{"formula": "clean (111) surface of copper", "case": "reaction Ru(EtCp)2 → C14H17Ru* + H* (by C-H scission; Ru(EtCp)2 = bis(ethylcyclopentadienyl)ruthenium) at a full inhibitor layer of thiophene (bound by thiophene → C4H3S* + ½ H2; 4.7 per nm²), surface cell area 1.48 nm²", "xc": "r2SCAN+rVV10", "remark": "an unconfirmed saddle; the inhibitors move aside, over an unknown barrier", "Bader partial charge on the reacting Cu atom in the transition-state structure [e]": 0.20, "Bader partial charge on the reacting C atom in the transition-state structure [e]": -0.17, "Bader partial charge on the reacting H atom in the transition-state structure [e]": -0.14}